Formula; Space group; Case; Theory; Remark; Result
MnGaSn; I4/mmm; -; DFT (r2SCAN); the magnetic order is undecided; "site magnetic moment (max.) 3.63 μ_B; J_s 0.00 T; modulus of the electron spin polarization P(E_F) 0.00 %; energy of the lowest non-ferromagnetic order relative to the ferromagnetic state -4 meV per magnetic atom"
Fe3Co3Sn2; Pmmm, orthorhombic; -; DFT (r2SCAN); -; "elastic shear modulus 80 GPa; modulus of elasticity 204 GPa"
wurtzite-stannite Ag2HgSnSe4; -; -; r²SCAN+rVV10; -; bulk modulus B_0 45 GPa
Zn2GaPN4; I-4, tetragonal; V_{N}×, μ_N at the N-rich limit; DFT (r2SCAN); -; defect formation energy 3.71 eV
Tb3NS3; Pnma, orthorhombic; -; r²SCAN+D4; -; heat of formation -2.34 eV/atom
Ba2Ca2P3; C2/m, monoclinic; -; hybrid DFT (HSE06); -; calculated minimum vertical gap between the valence and conduction bands 1.35 eV
ZrGeTe; P4/nmm, tetragonal; -; DFT-PBEsol; -; heat of formation -0.88 eV/atom
Cu2BeGeS4; I-42m, tetragonal; -; the study of doping limits (r²SCAN+rVV10, against HSE06's band edges); -; "depth of the n-type pinning level below the bottom of the conduction band 0.846 eV; p-type Fermi-level pinning energy above the valence-band maximum 0.06 eV"